Simulation summary

Formula  Symmetry  System  experiment  Method  Remark  Result
titanium selenide (Ti3Se)  No. 82  (100)-oriented surface, 10.1 Å thick  -  HSE06  -  electronic density of states near the Fermi level (within about 0.2 eV) 0.615 states/eV per atom
tin selenide (SnSe2)  No. 166  -  SnSe2 (phase not stated): band gap = 1.0 eV (single crystal, indirect, forbidden transitions, optical absorption)  rVV10  -  calculated E_gap 0.0 eV
Nb4Ru5Zn  P4/mmm  -  -  vdW-DF3-opt2  -  electronic density of states near the Fermi level (within about 0.2 eV) 1.036 states/eV per atom
La6BiSb3Te2  No. 2  neutral La monovacancy (VLa) (next to 3 Sb and 3 Te), cell size N_atoms = 36  -  r²SCAN  -  electronic density of states near the Fermi level (within about 0.4 eV) 0.287 states/eV per atom
intermetallic Fe7Ir(100) surface  No. 139  4.0 Å thick  -  r²SCAN  -  net spin moment 2.7 μB per atom
Zr4SnPN2  No. 187  neutral O interstitial (O_i), cell size N_atoms = 32  -  r²SCAN+D3(BJ)  -  electronic density of states near the Fermi level (within about 0.4 eV) 0.329 states/eV per atom
intermetallic CaCu2Al  No. 194  -  -  r²SCAN  -  electronic density of states near the Fermi level (within about 0.2 eV) 0.403 states/eV per atom
iridium germanide (IrGe2)  No. 225  (110)-oriented surface, 8.4 Å thick  -  LDA  -  E_vac − EF 4.7 eV
Au3CuIn  Pmmn  -  -  PET-MAD-S 1.6 (machine-learned potential)  -  E_f -0.1 eV atom⁻¹
indium gallium antimonide (In5GaSb6)  No. 25  substitutional Cd on the In site (CdIn) (site 1 of 3), 1/20 substitution  -  r²SCAN  doubtful  ΔE_sub 0.5 eV
1T-TiS2  -  substitutional Ce on the Ti site (CeTi), 1/9 substitution  -  MACE-MPA-0+D3(BJ) (machine-learned potential)  -  ΔE_sub -0.3 eV
titanium zinc antimonide (Ti8ZnSb2)  No. 12  -  -  PBEsol  -  electronic density of states near the Fermi level (within about 0.4 eV) 1.140 states/eV per atom
Cr2Ag2SbS6  C2/m  -  -  SevenNet-l3i5 (machine-learned potential)  -  E_f -0.4 eV atom⁻¹
A15 Ta3Au  -  substitutional Cr on the Au site (CrAu), 1/8 substitution  -  HSE06  -  ΔE_sub 0.3 eV
intermetallic Hf3TiIn(001) surface  No. 63  6.5 Å thick  -  HSE06  -  E_vac − EF 3.9 eV
BaAg3Sb2  C2/m  (100) surface, 7.9 Å film  -  PBEsol  -  E_vac − EF 3.5 eV
indium gallium aluminum nitride (InGa6AlN8)  No. 216  neutral N monovacancy (VN) (next to 1 Al and 3 Ga), cell size N_atoms = 32  -  EV93  doubtful: the moment doesn't fit the electron count, so bands are partly filled on this k-mesh  calculated maximum bandgap in the neighbourhood of the Fermi energy 1.373 eV; calculated HOMO-LUMO energy gap ΔEHL 0.000 eV
intermetallic Ta3Mo4Cr(110) surface  No. 123  4.5 Å thick  -  PBEsol  -  electronic density of states near the Fermi level (within about 0.2 eV) 1.300 states/eV per atom
intermetallic NbNiAl2(110) surface  No. 123  4.0 Å thick  -  PBEsol  doubtful  electronic density of states near the Fermi level (within about 0.2 eV) 0.534 states/eV per atom
TiMo  Pm-3m  -  -  AM05  -  cell volume per atom 15 A^3/atom
Mg2Ga2S2Se3  No. 164  -  -  rVV10  -  single-crystal elastic constant C13 16.49 GPa; single-crystal elastic constant C33 62.23 GPa; single-crystal elastic constant C44 13.60 GPa; Poisson's ratio from the Hill-averaged bulk and shear moduli 0.274
intermetallic Ag5In2Sn2(010) surface  No. 2  15.2 Å thick  -  HISS  -  E_vac − EF 4.1 eV
CdSbO3  R3  -  -  revTPSS  -  orientationally averaged effective hole mass (harmonic average) 2.058 m₀
intermetallic BaCu2Ga5  No. 71  -  -  r²SCAN  -  electronic density of states near the Fermi level (within about 0.4 eV) 0.299 states/eV per atom